Calculated properties

crystal	symmetry	system	method	remark	result
a-Al2O3/a-In3GaZn2O8 stack	-	O atom (bonded to 1 N at 1.54 Å and 2 Al at 1.79 to 1.80 Å; bonded to the added N; 4.3 Å into the amorphous Al2O3 from the interface) at an O vacancy with added N (charge +1; 5.2 Å into the amorphous Al2O3 from the interface) in a stack	r²SCAN ΔSCF on HSE06 geometries	atoms' shifts narrowly missed their lab check; one small model of the interface; includes a wider rearrangement of the stack	ΔE_B(O 1s) relative to the same atom in the defect-free system 1.57 eV
clean Si(001)-(2×1) with one Ga substituted at the closest like top-layer site that is not bonded to the reaction site	-	reaction SiH2Cl2(g) → SiHCl2* + H* (dissociative adsorption) at the two atoms of one dimer (bare Si and bare Si), 2.36 nm² supercell	transition-state theory on HSE06-D3(BJ)//r²SCAN+rVV10	r2SCAN+rVV10 missed its lab check on barriers	log10 k (s⁻¹) for barrier crossing from the adsorbed state, 800 °C 10.0; log10 k (s⁻¹) for barrier crossing from the adsorbed state, 1000 °C 10.3
gas-phase reaction In(OAc) → In + OAc	-	-	a collision-limit estimate on ωB97M-V//PBE0-D3(BJ)	not checked against measurements; spin-orbit coupling is treated only roughly	log10 of the upper limit to the high-pressure-limit rate constant (s⁻¹) at 200 °C -31.1; log10 of the upper limit to the high-pressure-limit rate constant (s⁻¹) at 300 °C -22.9; log10 of the upper limit to the high-pressure-limit rate constant (s⁻¹) at 400 °C -17.1
reaction AlI* → Al* + I* on Al-terminated γ-TiAl(110)	-	-	optB88-vdW//rev-vdW-DF2	the same calculation in rev-vdW-DF2 missed its lab check	forward activation barrier from the adsorbed reactant 0.77 eV; transition-state energy referenced to the vapor-phase reactant -1.62 eV
clean Ru(0001)	-	benzaldehyde adsorbed, surface cell area 1.01 nm²	transition-state theory on rev-vdW-DF2//r²SCAN+rVV10	this method missed its lab check on desorption	Arrhenius desorption activation energy of the intact molecule at 250 °C 3.35 eV; log10[k_des,mol (s⁻¹)] at 150 °C -20.2; log10[k_des,mol (s⁻¹)] at 250 °C -12.6; log10[k_des,mol (s⁻¹)] at 350 °C -7.4; log10[k_des,mol (s⁻¹)] at 450 °C -3.7
amorphous Ga2O3	-	O atom (bonded to 3 Ga at 1.81 to 2.08 Å), defect-free, melt-quenched sample 2	r2SCAN meta-GGA	such values missed their lab check; a learned potential made the glass	¹⁷O QCC (C_Q) 5.05 MHz; asymmetry parameter of the nuclear quadrupole interaction 0.33
CoSi	P213	Si vacancy	RPBE	the same calculation in r2SCAN missed its lab check on diffusion in compounds	effective formation energy at 300 °C and exact stoichiometry 1.54 eV
AlN	-	B_i center, charge state +3, free-carrier scattering neglected, defect concentration 1 × 10²⁰ cm⁻³, T = 300 K, RTA	HSE06 (partly with r²SCAN force constants) + T-matrix and Boltzmann transport	the same calculation in r2SCAN missed its lab check on dopants that give free carriers; the defect's scattering is probably a little low; from a small supercell, whose images affect the defect strongly	frequency at which the cumulative κ_L reaches 50% of its total 2.8 THz; phonon mean-free-path threshold below which 50% of heat conduction occurs 840 nm
gas-phase dissociative attachment (e + PtCl(CO) → CO + PtCl⁻)	-	-	CCSD(T)//ωB97X-D3(BJ)	not checked against measurements	thermodynamic threshold energy at 0 K 0.17 eV
Al(CH3)Cl2 adsorbed on the Al/Sc-terminated Al3Sc(111) surface	-	-	r²SCAN+rVV10//rev-vdW-DF2	the same calculation in rev-vdW-DF2 missed its lab check	ΔE_ads (negative for stable adsorption) -1.76 eV; formation energy relative to Al(s), CH4(g), HCl(g) and H2(g) -3.30 eV
low-cristobalite SiO2(101) carrying 4.9 single silanol (≡Si–OH) sites per nm²	-	etch step (*O)3Si(SH) + HF(g) + H2O(g) → (*O)3SiF + H2O(g) + H2S(g) (HF replacing SH, with H2O as the proton's relay), cell area 1.63 nm²	r²SCAN+rVV10	this method missed its lab check on barriers	forward barrier from the adsorbed state 1.09 eV; ΔE_TS vs. isolated reactants -0.19 eV; transition-state energy relative to the adsorbed products 1.54 eV
gas-phase dissociative ionization e⁻ + Ni(MeCp)(allyl) → Ni(allyl) + MeCp⁺ + 2 e⁻	-	-	PBE0-D3(BJ)//ωB97X-D3(BJ)	not checked against measurements; a ground state's spin is unsure	thermodynamic threshold energy at 0 K 11.58 eV
interstitial O in amorphous In-Ga-Zn oxide (In:Ga:Zn = 5:1:3)	-	at a site where it rests at charge 0 as a peroxide ion, with O bonded to In at 2.15 Å, In at 2.15 Å, Ga at 2.33 Å, and O bonded to Ga at 1.91 Å, In at 2.51 Å	r2SCAN meta-GGA	a learned potential made the glass; not checked against measurements, and a related check on crystals missed; a single hole may be bound too weakly; one site in one model	(0/-1) charge transition level below the CBM 0.43 eV; (-1/-2) charge transition level below the CBM 0.74 eV; (0/-1) charge transition level above the VBM 0.75 eV; (-1/-2) charge transition level above the VBM 0.45 eV
gaseous Nb(CH3O)4(HCHO)	-	-	ωB97M-V//ωB97X-D3(BJ)	-	2S + 1 of the lowest-energy spin state 2
the gas-phase dissociative electron attachment e⁻ + Ge(allyl)Cl3 → Ge(allyl)Cl2 + Cl⁻	-	-	ωB97M-V//ωB97X-D3(BJ)	not checked against measurements	thermodynamic threshold energy at 0 K 0.37 eV
Si	#227	primary knock-on silicon atom, primary knock-on atom with 4 bonds to Si, given 14.3 eV of kinetic energy along [0.83 -0.98 -1], 5° from head-on with a bonded neighbor, aimed 0.2 Å wide of the Si atom 2.4 Å ahead, one 144-atom simulation at 0 K	r²SCAN molecular dynamics	-	time of maximum potential energy 113.1 fs; PKA displacement at the potential energy maximum 0.28 Å; d_min(Si–Si) reached in the cell 1.63 Å